Computed values

r2SCAN meta-GGA run on La₂Ir₂Al in Cmce finished: average partial charge on lanthanum by Bader partitioning = 1.39 e, average partial charge on iridium by Bader partitioning = -2.12 e, average partial charge on aluminum by Bader partitioning = 1.47 e
r2SCAN meta-GGA run on K2LiBP2O8 in P21/c finished: average partial charge on potassium by Bader partitioning = 0.88 e, average partial charge on lithium by Bader partitioning = 0.91 e, average partial charge on boron by Bader partitioning = 2.46 e, average partial charge on phosphorus by Bader partitioning = 3.87 e, average partial charge on oxygen by Bader partitioning = -1.61 e